Computed values

At the r²SCAN level, orthorhombic ZrSi2 (Cmcm) (C49 structure, axes c < a < b, in shear on (010) along [100], other stresses relaxed) shows a separation of the zirconium–silicon neighbours most extended by the load when sheared to 17.5% strain of 3.129 angstrom, a separation of the zirconium–silicon neighbours most extended by the load when sheared to 18.6% strain of 3.187 angstrom, a separation of the zirconium–silicon neighbours most extended by the load when sheared to 19.2% strain of 3.223 angstrom, a separation of the zirconium–silicon neighbours most extended by the load when sheared to 19.7% strain of 3.277 angstrom, a separation of the zirconium–silicon neighbours most extended by the load when sheared to 20.1% strain of 3.323 angstrom and a separation of the zirconium–silicon neighbours most extended by the load when sheared to 21% strain of 3.421 angstrom.